Calculated properties

* clean Mo(110) surface, reaction [C6H5O]* + MoO2Cl2 → Cl* + [C6H5O]MoO2Cl* at a full inhibitor layer of phenol (bound by phenol → C6H5O* + ½ H2; 2.6 per nm²), simulation cell cross-section 1.54 nm²: r2SCAN+rVV10 (remark: not checked against measurements) reaction energy from the separated reactants to the adsorbed products -0.05 eV
* In$_2$O$_3$ (bulk) (space group Ia-3), etch reaction 1/2 In2O3(s) + 3 HCl(g) + 2 THF(g) → InCl3(THF)2(g) + 1.5 H2O(g): RPBE//r2SCAN+rVV10 (remark: only r2SCAN+rVV10 has a lab check's verdict) overall reaction energy per removed atom -2.09 eV
* the reaction H2O* + O* → 2 OH* on Ru(0001) precovered with 11.8 O per nm², 1.02 nm² cell: optB88-vdW//rev-vdW-DF2 (remark: the same calculation in rev-vdW-DF2 missed its lab check on clean surfaces' barriers; the layer rearranges into a higher form than its reference, and a lower one may exist) barrier height from the separately adsorbed reactants 0.96 eV
* α-quartz SiO$_2$(0001) with a surface concentration of geminal silanols of 9.7 × 10¹⁴ cm⁻², ordered monolayer of the aminosilane C6H17NSi (O-H* + R-SiMe2(NMe2) → O-SiMe2R* + HNMe2, R = ethyl), 1.95 molecules/nm², 2 per cell: BEEF-vdW on rev-vdW-DF2 geometries (remark: not checked against measurements) ΔE$_{rxn}$ per molecule (vs uncoated surface + gas, negative if favourable) -0.77 eV